Compound & Symmetry & Functional & DOS near E$_{F}$ (about ±0.2 eV) [states/eV per atom] \\
\hline
ZrMoN$_{2}$ & R-3m, no. 166 & DFT-PBEsol & 0.548 \\